formula	space group	theory	density-of-states mass of the holes in HSE06 [mₑ]
RhSbS	P2₁3	HSE06 with spin-orbit coupling where it matters, at 300 K	1.31
ZnBe2Te3	Cc	HSE06 with spin-orbit coupling where it matters, at 300 K	0.60